| Crystal | Space group | Case | Theory | Remark | Result |
|---|---|---|---|---|---|
| BaPbVO₄ | No. 63 | - | r2SCAN | - | mean distance from Pb to its 9 nearest neighbours 2.728 Å |
| Zr₂Zn₃ | No. 63 | (001) face, t_film = 8.4 Å | LDA | - | work function 3.5 eV |
| RuIr₇ | No. 225 | substitutional manganese impurity at the iridium site (Mn_{Ir}) (next to 12 Ir), 1 of 28 replaced | r2SCAN+rVV10 | - | substitution energy -0.9 eV |
| CuCrSnSe4 | Imma | - | LDA | doubtful: it includes the strain energy of another functional's geometry | energy of formation -0.3 eV per atom |
| Ba2Au2Al6Si3 | I4mm | neutral Si vacancy (site 2 of 3), 26-atom cell | r2SCAN | - | density of states within about 0.4 eV of the Fermi level 0.258 states/eV per atom |
| TiPt₅P | No. 123 | - | r2SCAN | - | calculated band gap 0.0 eV |
| Ti2PdZn | F-43m | In substituting for Zn, 1 in 8 | r2SCAN | - | density of states within about 0.4 eV of the Fermi level 0.724 states/eV per atom; spin polarisation near the Fermi level 54.00 %; net spin moment of the cell 19.84 μB; largest spin moment on one atom 1.277 μB |
| V₃Mo₃Sb₂ | No. 155 | (10-10) face, t_film = 6.1 Å | LDA | - | work function 4.4 eV |
| V₆PtIn | No. 200 | neutral indium vacancy (Vac_{In}), 32-atom supercell, referenced to the pure elements | mBEEF | doubtful: it includes the strain energy of another functional's geometry | defect formation energy 2.9 eV |
| SnGeTe₃ | No. 162 | two-dimensional structure, number of layers: 2 | rVV10 | - | work function 5.1 eV |
| MnZn2N3 | Cmc21 | (100) surface, 9.4 Å film | HSE06 | not the ground state | ionization potential 5.4 eV |
| CdZn₄Te₅ | No. 82 | (100) face, t_film = 14.6 Å | HISS+SOC | - | ionization potential 5.9 eV |